When lithium hexafluorohafnate in #162 is calculated with r2SCAN meta-GGA, the magnetic moment per atom is 0.00 μB/atom.
We ran r²SCAN+rVV10 on a K3OI (100) [Pm-3m]/bismuth vanadate (010) [C2/c] junction and found that its work of separation per unit area is 1.69 J m-2, its smallest cross-interface atomic separation is 2.14 Å and its interfacial dipole energy is -4.35 eV.